DFT results

We ran rev-vdW-DF2 + harmonic transition-state theory on migration of the O atom deeper into Rh at its (111) surface (most weakly bound O adatom at a coverage of 10.6 atoms/nm² (6 per cell), the rest remaining adsorbed, from its most stable surface site to its most stable subsurface site within 2.15 Å of the surface) (remark: not checked against measurements; the saddle leads to a state with a displaced host atom) and found that its rate constant at 200 °C expressed as log₁₀(k/s⁻¹) is -10.0, its rate constant at 300 °C expressed as log₁₀(k/s⁻¹) is -6.0 and its rate constant at 400 °C expressed as log₁₀(k/s⁻¹) is -3.1.
We ran rev-vdW-DF2 + harmonic transition-state theory on inward diffusion of O at the Ru/Si-terminated CsCl-type RuSi(110) surface (1.4 O atoms/nm², from its most stable site on the surface to that up to 2.15 Å deep) (remark: not checked against measurements) and found that its rate constant at 200 °C expressed as log₁₀(k/s⁻¹) is -22.1, its rate constant at 300 °C expressed as log₁₀(k/s⁻¹) is -16.0 and its rate constant at 400 °C expressed as log₁₀(k/s⁻¹) is -11.7.
When the gas-phase reaction SiCl3OC(CH3)(CHC(CH3)(O)) → CH3CCC(CH3)O + SiCl3OH is calculated with transition-state theory on ωB97M-V//PBE0-D3(BJ) with Lindemann falloff (remark: this method missed its lab check on main-group rates), the log10(k_uni/s⁻¹) at 300 °C, 100 Pa N2 buffer gas is -13.5.
When the reaction Si-N + H2O → Si-OH + H-N of one molecule with one Si-N bond in amorphous SiBCN with 8 at.% H (Si28B24N54C8H10 model) (for one 1.84 Å Si–N bond chosen for its low-energy transition state, attacked Si coordinated by 4 N, leaving N by 3 Si, Si–N–Si angles 108° and 129° to that bond) is calculated with transition-state theory on r2SCAN+rVV10 (remark: not checked against measurements; the glass is a bond-switching model; this glass's gap and easiest reactions may be those of defects; no tunnelling or back reaction), the log10 of the rate constant in s⁻¹ from the pre-reaction complex at 400 °C is 7.9, the base-10 logarithm of the per-bond reaction rate in s⁻¹ under equilibrium with the gas phase (p = 1 bar, T = 400 °C) is 6.9, the log10 of the rate constant in s⁻¹ from the pre-reaction complex at 900 °C is 9.6 and the base-10 logarithm of the per-bond reaction rate in s⁻¹ under equilibrium with the gas phase (p = 1 bar, T = 900 °C) is 6.2.
We ran transition-state theory on r2SCAN+rVV10 on the reaction Si-O + H2O → Si-OH + H-O of one molecule with one Si-O bond in B/P co-doped amorphous silica (3 B and 2 P per 14 Si, Si28B6P4O75 supercell) (breaking one 1.65 Å bond picked to give a low-energy product, where the target Si has 4 bonds to O and the outgoing O has 1 to P and 1 to Si, meeting at 137°) (remark: not checked against measurements; the glass is a bond-switching model; may be several orders of magnitude too high; rough, as the saddle's unstable mode wasn't resolved; no tunnelling or back reaction) and found that its log10 of the rate constant in s⁻¹ from the pre-reaction complex at 25 °C is 1.1 and its base-10 logarithm of the per-bond reaction rate in s⁻¹ under equilibrium with the gas phase (p = 1 bar, T = 25 °C) is -6.9.
We ran transition-state theory on r2SCAN+rVV10 on the reaction Ta-O + H2 → Ta-H + H-O of one molecule with one Ta-O bond in vitreous Ta2O5 (one site selected for a low-lying transition state and product, d(Ta–O) = 1.98 Å, ∠Ta–O–Ta = 105°, attacked Ta with 5 O neighbors, leaving O with 2 Ta) (remark: not checked against measurements; a learned potential made the glass; other bonds change too; may be several orders of magnitude too high; the search is unsure in glasses with a metal; reducing the cations instead may be far more favourable; the attacked bond doesn't fully break; no tunnelling or back reaction) and found that its log10 of the rate constant in s⁻¹ from the pre-reaction complex at 25 °C is 1.1 and its base-10 logarithm of the per-bond reaction rate in s⁻¹ under equilibrium with the gas phase (p = 1 bar, T = 25 °C) is -5.0.
We ran transition-state theory on PBE0-D3(BJ) with Lindemann falloff on the gas-phase reaction CH3C(NH)NH2 → CH3CN + NH3 (remark: the same calculation in ωB97M-V missed its lab check on main-group rates) and found that its log10(k_uni/s⁻¹) at 300 °C, 100 Pa N2 buffer gas is -11.2.
We ran transition-state theory on r2SCAN+rVV10 on the reaction Si-O + H2O → Si-OH + H-O of one molecule with one Si-O bond in vitreous Hf2Si2O5N2 (for a typical Si–O bond of 1.7 Å, with 3 O and 1 N neighbors on the attacked Si and 2 Si and 1 Hf on the leaving O, whose other bonds make angles of 121° and 127° with this bond) (remark: not checked against measurements; a learned potential made the glass; other bonds change too; the search is unsure in glasses with a metal; includes the molecule's move from another atom, where it may react more easily; no tunnelling or back reaction) and found that its log10 of the rate constant in s⁻¹ from the pre-reaction complex at 400 °C is -1.5 and its log10 of the rate constant in s⁻¹ from the pre-reaction complex at 900 °C is 4.7.